RPBE run on S substituting for Rh at the Σ3 (111)[1-10] symmetric tilt grain boundary in RhAl with the CsCl structure, one solute atom per 0.61 nm² (remark: not checked against measurements; the solute relaxes over 1 Å off that site) finished: segregation energy from a substitutional site in bulk RhAl (negative if bound) (most stable site) = -1.39 eV